compound; symmetry; case; functional; magnetic moment per atom [μB/atom]
GdFe2Ge2(100); I4/mmm; 4.0 Å film; PBEsol; 1.90
AsVO4; Cmcm; -; LDA+U; 0.33